According to AM05, zirconium replacing yttrium (ZrY) (site 1 of 2) in Y3Sc4N7 (space group R-3m) (1 out of 9) (remark: doubtful: it includes the strain energy of another functional's geometry) has a substitution energy of -1.04 eV.
At the r²SCAN level, Sr2La2O5 (space group Cmce) shows an electron effective mass of 1.31 m_e.
At the r²SCAN level, a neutral Zn-on-Ge antisite in Rb2ZnGe (space group Cmcm) (32-atom cell, from the pure elements) shows a formation energy of 1.69 eV.
At the MACE-MPA-0 (machine-learned potential) level, lead replacing niobium (PbNb) in HfNb2Mo (space group P4/mmm) (1 out of 16) shows a substitution energy of 0.53 eV.
At the HSE06 level, lead replacing potassium (PbK) in perovskite KTO (1 out of 8) (remark: doubtful: it includes the strain energy of another functional's geometry) shows a substitution energy of 2.89 eV.
According to r2SCAN+D3(BJ), a freestanding sheet of Al2Se5 (space group C2/m) (N = 4 layers) has an ionization potential of 5.53 eV.
According to WC, the Pb3SSe2 (010) surface (space group P21/m) (thickness t = 8.5 Å) has an electron affinity of 3.42 eV.
According to r2SCAN+rVV10, germanium replacing gallium (GeGa) in AgGaP2Se6 (space group P-31c) (1 out of 4) has a theoretical widest gap near the Fermi level of 0.481 eV and a theoretical gap between filled and empty levels of 0.000 eV. In experiments on undoped AgGaP2Se6 (β, trigonal), the band gap is 1.91 eV.
According to PBEsol, a neutral antimony vacancy defect (VSb) (site 3 of 4) in a sheet of ordered Sb2S0.5Te2.5 (20-atom host supercell, chemical potentials taken from the elemental phases) (remark: doubtful) has a formation energy of 2.08 eV.
According to PBEsol, the (100) surface of cobalt digermanide (CoGe2) (space group C2/m) (thickness t = 3.6 Å) has a work function of 4.10 eV.
At the WC level, Ba4BiSe2 (space group I41/amd) shows a density of states within about 0.4 eV of the Fermi level of 0.609 states/eV per atom.
According to PBEsol, Y substituting for Sc (site 4 of 4) in Sc4GaAl3N8 (space group Cm) (1 in 8) has a substitution energy of 0.82 eV.
At the HSE06 level, gallium replacing gold (GaAu) in TaRuAu (space group I4mm) (1 out of 9) shows a substitution energy of -0.31 eV.
According to rMS-RPBEl, bismuth replacing tellurium (BiTe) (next to 1 Ag, 1 Cu and 2 In) in Ag3CuIn4Te8 (space group P-4) (1 out of 16) (remark: doubtful: it includes the strain energy of another functional's geometry) has a substitution energy of 1.17 eV.
According to PBEsol, Sr4HfTiO8 (space group Cmmm) (remark: doubtful) has an electron effective mass of 0.63 m_e.
According to r²SCAN, Ta7Ag (space group Im-3m) has a reflectance at 589 nm of 61.35 % and a refractive index at 193 nm of 1.311.
At the rev-vdW-DF2 level, LaIrAl (space group Pnma) shows a density of states within about 0.4 eV of the Fermi level of 0.596 states/eV per atom.
At the r²SCAN level, Zr2VC (space group P63/mmc) shows a density of states within about 0.2 eV of the Fermi level of 0.770 states/eV per atom, a spin polarisation near the Fermi level of -5.08 % and a largest spin moment on one atom of 1.933 μB.
According to AM05, tin replacing germanium (SnGe) in ScNi9Ge2 (space group P4/mmm) (1 out of 8) (remark: doubtful: it includes the strain energy of another functional's geometry) has a substitution energy of 0.59 eV.
According to HSE06, Cs2As2P (space group Fmmm) (remark: doubtful: the cell and its end members may not have kept one structure) has an energy of mixing from Cs2As3 and Cs2P3 in the Fmmm structure of 20.92 meV/atom.
According to rVV10, a neutral S vacancy (site 1 of 7) in TaMo3S7Te (space group P3m1) (36-atom cell) has a density of states within about 0.4 eV of the Fermi level of 0.174 states/eV per atom.
According to N12, the CoV (110) surface (space group Pm-3m) (thickness t = 8.1 Å) has a work function of 4.24 eV.
At the PBEsol+DMFT level, Ga substituting for Mn in Y2MnSe4 (space group I41/amd) (1 in 4) shows a largest lasting moment of a d shell in the paramagnet of 4.810 μB and a largest instantaneous moment of a d shell of 4.830 μB.
According to HSE06, the BaZrN2 (100) surface (space group P4/nmm) (thickness t = 6.2 Å) has a mean distance to the nearest neighbour of 2.181 Å, a distance between the film's outermost nuclei of 4.079 Å and a shortest distance between two atoms of 1.940 Å.
According to r2SCAN+D3(BJ), tin replacing lutetium (SnLu) in β-lutetium pyrosilicate (1 out of 6) has a substitution energy of 7.25 eV.
According to PBEsol, a neutral iron vacancy defect (VFe) in BaFeNiP2 (space group C2) (30 atoms per supercell) has a density of states within about 0.4 eV of the Fermi level of 0.671 states/eV per atom, a spin polarisation near the Fermi level of 7.40 %, a net spin moment of the cell of 2.328 μB and a largest spin moment on one atom of 1.060 μB.
According to PBEsol, V2MoAu (space group P4/mmm) has a lowest optical phonon at the zone centre (negative if imaginary) of 119.3 cm⁻¹.
At the r²SCAN level, neutral titanium on the nickel site (TiNi) in Ti2PtNiCu2Al2 (space group P-4m2) (32-atom host supercell, chemical potentials taken from the elemental phases) (remark: doubtful) shows a formation energy of 1.75 eV.
According to MS0, a (11-20)-oriented film of Zr2Zn2GaAl (~8 Å thick, outermost Al replaced by Mg) has a theoretical band gap of 0.00 eV.
At the LDA level, germanium replacing sulfur (GeS) in galena (lead(II) sulfide) (space group Fm-3m) (1 out of 16) (remark: doubtful) shows a net spin moment of the cell of 0.198 μB and a largest spin moment on one atom of 0.022 μB.
According to PET-OMAD-S (machine-learned potential), Ba2Sr2Zn (space group I4/mmm) has an elastic constant C44 of 10.87 GPa and a Poisson's ratio (Hill average) of 0.210.
According to r2SCAN+D4, Ga2AlBAs4 (space group R3m) has a volume of 20.3 Å³/atom.